First-principles data

Lu–Ta pair (neutral atoms, isolated), Φ = V/V$_C$, with V$_C$ the bare-nucleus Coulomb repulsion, lowest electronic state found
functional: scalar-relativistic r²SCAN
remark: not checked against measurements; lacks spin-orbit coupling, which matters here
Coulomb screening function at an internuclear distance of 1.1 Å: 0.00225
Coulomb screening function at an internuclear distance of 1.2 Å: 0.00151
Coulomb screening function at an internuclear distance of 1.3 Å: 0.00102
Coulomb screening function at an internuclear distance of 1.4 Å: 0.000674
Coulomb screening function at an internuclear distance of 1.5 Å: 0.000432
Coulomb screening function at an internuclear distance of 1.6 Å: 0.000267